Calculated properties

r2SCAN with a full core hole gives an O atom (neighbours Zn at 2.02 Å (which has 4 O), Zn at 2.06 Å (4 O), In at 2.20 Å (6 O)) in amorphous indium gallium zinc oxide with an atomic ratio of In:Ga:Zn = 5:1:3 (defect-free, quenched sample 3, 1 eV broadening, energy scale calibrated to ZnO's measured peak) (remark: not checked against measurements; a learned potential made the glass) a σ<sub>peak</sub> (O K-edge absorption, 1st of 3 peaks) of 0.94 Mb, a peak absorption cross section at the oxygen K edge (2nd peak out of 3) of 0.71 Mb and a maximum cross-section of the 3rd of 3 peaks in the O K-edge absorption spectrum of 0.51 Mb.

r2SCAN with half a core hole gives an O atom (neighbours In at 2.05 Å (which has 5 O), In at 2.14 Å (6 O), In at 2.20 Å (6 O)) in amorphous indium gallium zinc oxide with an atomic ratio of In:Ga:Zn = 2:1:1 (defect-free, quenched sample 1, 1 eV broadening, energy scale calibrated to ZnO's measured peak) (remark: not checked against measurements; a learned potential made the glass) a σ<sub>peak</sub> (O K-edge absorption, 1st of 3 peaks) of 1.31 Mb, a peak absorption cross section at the oxygen K edge (2nd peak out of 3) of 0.66 Mb and a maximum cross-section of the 3rd of 3 peaks in the O K-edge absorption spectrum of 0.83 Mb.

PBEsol at r2SCAN's lattice gives a substitutional N impurity at the O site adjacent to a substitutional S impurity at the O site in α-quartz O<sub>2</sub>Si (P3<sub>2</sub>21, No. 154) (charge +1, C1 symmetry) a d(N–S) at the defect of 1.733 Å.

DFT-r2SCAN gives an O atom (bonded to 1 In and 2 Ga; 3.58 Å from the defect) at an O vacancy holding one H (charge -1; as H on metal; the missing O was bonded to 3 In; nearest metals In at 1.7 Å, In at 1.9 Å, In at 2.4 Å, Ga at 3.4 Å and In at 3.4 Å) in amorphous In-Ga oxide (In:Ga = 1:1) (remark: not checked against measurements; a learned potential made the glass; metals trap two of the electrons, and in HSE06 such forms are almost never as stable as charge +1; without the cell's charged background, about 0.2 eV higher per unit of positive charge; with the core hole its sign may differ) an O 1s binding energy shift in the initial-state approximation, relative to the O mean in the pristine film of 0.41 eV and an initial-state ΔBE(O 1s) vs. the same atom without the defect of -0.01 eV.

DFT-r2SCAN predicts that an O atom (bonded to 2 In and 1 Ga; 2.80 Å from the defect) at an O vacancy holding one H (charge -1; as H on metal; the missing O was bonded to 2 In and 1 Ga; nearest metals In at 1.4 Å, In at 2.1 Å, Ga at 2.7 Å, Ga at 3.2 Å and Zn at 3.2 Å) in amorphous InGaZnO4 of low density (5.53 g/cm³) (remark: not checked against measurements; a learned potential made the glass; it may ionize in a larger cell; metals trap two of the electrons, and in HSE06 such forms are almost never as stable as charge +1; without the cell's charged background, about 0.2 eV higher per unit of positive charge; with the core hole its sign may differ) has an O 1s binding energy shift in the initial-state approximation, relative to the O mean in the pristine film of -0.50 eV and an initial-state ΔBE(O 1s) vs. the same atom without the defect of -0.05 eV.

ωB97M-V/SMD//B3LYP-D4 gives the NH<sub>3</sub>-aided reaction of liquid water with Si(SiH<sub>3</sub>)<sub>3</sub>-F (a cluster model of silicon after a halogen etch) that breaks the Si-F bond (3 further explicit waters, etchant at 1 mol/L, associative path) (remark: this method missed its lab check; the change with temperature is unreliable) an activation free energy at 80 °C (largest rise from the reactants or any earlier minimum) of 44.6 kJ/mol and a log₁₀(k<sub>TST</sub>/s⁻¹) per bond (80 °C, [etchant] = 1 M) of 6.3.

DFT-PBEsol gives interstitial F at the 1/2⟨111⟩ 71° mixed dislocation in W (Im-3m) (Burgers vector 1/2⟨111⟩, line along ⟨111⟩, glide plane (110), one defect per 8.2 Å of line) a shortest interatomic distance to F at the core of 2.14 Å, a Löwdin charge on F at the dislocation core of -0.37 e, a distance from the dislocation core center to the most stable site of 2.0 Å and an excess Voronoi volume of the lowest-energy site, evaluated in the undecorated dislocation core of 7.0 %.

HSE06 on r2SCAN geometries gives a Zn atom (bonded to 5 O; 3.46 Å from the defect) at interstitial H (charge -1; as H on metal; nearest metals In at 1.8 Å, In at 1.9 Å, Ga at 3.1 Å, Ga at 3.3 Å and In at 3.3 Å) in amorphous indium gallium zinc oxide with an atomic ratio of In:Ga:Zn = 10:1:1 (remark: such values missed their lab check; a learned potential made the glass; usually not the lowest form at this charge; includes a lasting rearrangement of the glass) a ⁶⁷Zn C_Q of 14.2 MHz.

TASK on r2SCAN geometries gives Si3Ge (P-4m2) with In on 12.5% of the Ge sites (1.5×10²¹ cm⁻³) (ordered alloy, periodic array of neutral dopants, at the undoped r2SCAN lattice, no spin-orbit coupling) (remark: not checked against measurements) an E<sub>V</sub> − E<sub>F</sub> (undoped host with the same number of holes in jellium) of 0.478 eV.

r2SCAN+rVV10//rev-vdW-DF2 predicts that Al(N(CH3)2)Cl2 adsorbed on Al/Co-terminated CoAl(110) (remark: the same calculation in rev-vdW-DF2 missed its lab check on binding energies; some starts fell apart, so it may be short-lived; the slab's lower magnetic state isn't used) has an adsorption free energy in the harmonic approximation at 200 °C and 10 Pa of -1.11 eV, an adsorption free energy in the harmonic approximation at 300 °C and 10 Pa of -0.82 eV and an adsorption free energy in the harmonic approximation at 400 °C and 10 Pa of -0.54 eV.

r2SCAN+rVV10 gives one NO molecule in fluorosilicate glass (SiOF) with 7% F (modelled as Si36F8O68) (at one cell's lowest site, centred 3.01 Å from the nearest atom of the undisturbed glass, closest contact N to F 2.92 Å, at rest) (remark: the glass is a bond-switching model; the search can miss sites where the gas takes an electron or reacts) a highest harmonic normal-mode frequency of the gas species with the glass network fixed of 1970 cm⁻¹, an ω<sub>harm</sub> of the guest (2nd highest mode, fixed host) of 130 cm⁻¹, a harmonic vibrational frequency of the guest's 3rd highest mode with the glass atoms frozen of 70 cm⁻¹, a harmonic wavenumber ν̃ of the 4th highest guest mode in a rigid glass matrix of 60 cm⁻¹, a harmonic wavenumber ν̃ of the 5th highest guest mode in a rigid glass matrix of 50 cm⁻¹ and a harmonic wavenumber ν̃ of the 6th highest guest mode in a rigid glass matrix of 50 cm⁻¹.

DFT-PBEsol predicts that the fcc Cu(111) / Al-terminated Cmmm Al2Ti(001) junction (listed from the bottom up, matched at 18:4 surface cells, strained by up to 2.5%, each crystal's close-packed rows turned from the last one's by 2°) (remark: the same calculation in r2SCAN missed its lab check; an idealized interface) has a W<sub>ad</sub> (Al<sub>2</sub>Ti on Cu) of 3.07 J/m².